DFT results

Hg2Al (space group P2_1/m) (using the Ag2Al cell parameters) was studied in hybrid DFT (HSE06), where its D(E) averaged from about 0.2 eV below to about 0.2 eV above EF equals 0.294 states/eV per atom.

Within DFT (PBEsol), LaYAgZn (space group F-43m) is found to have a D(E) averaged from about 0.2 eV below to about 0.2 eV above EF of 1.067 states/eV per atom, a mean Fermi speed of 3.015 10⁵ m/s, a VRH shear modulus G of 23.51 GPa, a VRH Young's modulus of 62.62 GPa, an elastic modulus C11 of 81.53 GPa and an elastic modulus C12 of 52.39 GPa.

AlZr (space group P4/nmm) (using the MgZr cell parameters) was studied in hybrid DFT (HSE06), where its D(E) averaged from about 0.2 eV below to about 0.2 eV above EF equals 0.659 states/eV per atom and its mean Fermi speed equals 3.369 10⁵ m/s.

MgScZnSn (space group F-43m) was studied in DFT (r2SCAN), where its D(E) averaged from about 0.2 eV below to about 0.2 eV above EF equals 0.667 states/eV per atom, its mean Fermi speed equals 5.639 10⁵ m/s, its direction-averaged Drude plasma frequency equals 5.839 eV and its orientation-averaged ρλ product equals 10.00 10⁻¹⁶ Ω m².

Within TM, RhCu5 (space group R32) is found to have a D(E) averaged from about 0.2 eV below to about 0.2 eV above EF of 0.463 states/eV per atom.

MgScCu4 (space group F-43m) (+2% axial strain along [111] at fixed cross-section) was studied in hybrid DFT (HSE06), where its D(E) averaged from about 0.2 eV below to about 0.2 eV above EF equals 0.423 states/eV per atom, its E_strain equals 3.099 meV per atom and its uniaxial stress σ (positive in tension) equals 3.316 GPa.

TaPd2Ni (space group P4/mmm) (-1.2% (001) biaxial strain) was studied in HSE03, where its D(E) averaged from about 0.2 eV below to about 0.2 eV above EF equals 0.689 states/eV per atom, its spin polarization ratio near the Fermi energy equals 80.14 %, its maximum atom-resolved spin moment equals 0.446 μ_B, its E_strain equals 4.375 meV per atom and its mean biaxial stress (tension positive) equals -4.102 GPa.

NbMnRu2 (space group P4/mmm) was studied in hybrid DFT (HSE06), where its D(E) averaged from about 0.2 eV below to about 0.2 eV above EF equals 0.375 states/eV per atom, its spin polarization ratio near the Fermi energy equals 58.73 % and its maximum atom-resolved spin moment equals 4.130 μ_B.